compound; space group; functional; remark; net magnetization [μ_B/atom]
CuO2Sn; I4mm, tetragonal; PBE; doubtful; 0.06